RPBE//rev-vdW-DF2 predicts that the reaction Mo((CH3)3CN)2(N(CH3)2)2* → Mo(CH3C(CH2)(CH3)N)((CH3)3CN)(N(CH3)2)2* + H* on Mo(110) precovered with 14.3 Zn per nm² (slab area 1.75 × 10⁻¹⁴ cm² per cell) has an ETS relative to the gas-phase reactant of 3.76 eV.
r2SCAN+rVV10//rev-vdW-DF2 gives the reaction Rh(C2H4)2(Cp)* → Rh(cyclo[CCHCHCHCH])(C2H4)2* + H* on Rh(111) precovered with 12.7 H per nm² (slab area 1.57 × 10⁻¹⁴ cm² per cell) (remark: the same calculation in rev-vdW-DF2 missed its lab check on clean surfaces' barriers; any barrier to entering the layer is left out; the slab's lower magnetic state isn't used) an ETS relative to the gas-phase reactant of -0.95 eV.
optB88-vdW//rev-vdW-DF2 predicts that the reaction RuCp2* → Ru(Cp)* + (Cp)* on Ru(0001) precovered with 10.1 O per nm² (slab area 1.59 × 10⁻¹⁴ cm² per cell) (remark: the same calculation in rev-vdW-DF2 missed its lab check on clean surfaces' barriers; DFT didn't follow the whole path) has an ETS relative to the gas-phase reactant of 0.77 eV.
RPBE//rev-vdW-DF2 predicts that the cleavage of adsorbed Zn(C2H5)(hfac) into surface-bound Zn(C2H5) and hexafluoroacetylacetonate fragments on Ir(111) (hfac: hexafluoroacetylacetonate) has an ETS relative to the gas-phase reactant of 0.34 eV.
rev-vdW-DF2 predicts that the reaction Cu(acac)2* → Cu(CH3C(O)CHC(CH2)O)(acac)* + H* on Al-terminated θ-CuAl2(001) precovered with 1.6 acac per nm² (1.83 nm² cell, acac: acetylacetonate) (remark: this method missed its lab check on clean surfaces' barriers; the surface itself rearranges; the layer rearranges into a higher form than its reference, and a lower one may exist) has an ETS relative to the gas-phase reactant of -3.03 eV and a transition-state energy relative to that on the clean surface, both referenced to the gas phase of 0.48 eV.